Simulation summary

According to DFT (PBE), GaLi (No. 227) has an avg. Fermi velocity v_F of 6.148 10⁵ m/s.
At the DFT (PBE) level, RuGe (No. 194) (NiAs-type starting geometry) (remark: doubtful) shows an avg. Fermi velocity v_F of 1.910 10⁵ m/s.
According to DFT (r2SCAN), CuAl2 (No. 123) (remark: doubtful) has an avg. Fermi velocity v_F of 10.87 10⁵ m/s.
At the DFT (PBEsol) level, L12 Cu3Pd (No. 221) (-1% isotropic strain within the (001) plane) (remark: doubtful) shows an avg. Fermi velocity v_F of 6.972 10⁵ m/s.
According to PW91, Zn2PtTi (No. 225) has an avg. Fermi velocity v_F of 2.106 10⁵ m/s.
At the PBE+SOC level, L12 Au3Pt shows an avg. Fermi velocity v_F of 5.990 10⁵ m/s.
According to DFT (PBEsol), B2 ZrCu (+2% isotropic strain within the (111) plane) has an avg. Fermi velocity v_F of 2.898 10⁵ m/s, an energy difference ΔE with respect to the unstrained lattice of 7.881 meV per atom and a mean in-plane stress σ_∥ (positive = tensile) of 3.795 GPa.
According to DFT (PBE), ordered W0.25Mo0.75 (No. 65) (ε_[010] = -3%, uniaxial) (remark: doubtful) has an avg. Fermi velocity v_F of 7.237 10⁵ m/s.
According to PW91, AuCu3-type In3Y (No. 221) (remark: doubtful) has an avg. Fermi velocity v_F of 6.701 10⁵ m/s.
According to WC, MoTiN2 (No. 123) (constrained to the TiNbN2 lattice) (remark: doubtful) has an avg. Fermi velocity v_F of 5.172 10⁵ m/s.
At the DFT (LDA) level, PtCu (No. 123) (at 4.5 GPa) shows an avg. Fermi velocity v_F of 4.076 10⁵ m/s.
At the DFT (PBEsol) level, TaScLi2 (No. 25) (ε_[100] = -0.75%, uniaxial) shows an avg. Fermi velocity v_F of 3.225 10⁵ m/s, an energy difference ΔE with respect to the unstrained lattice of 0.346 meV per atom and an axial stress under uniaxial loading (tensile positive) of -0.702 GPa.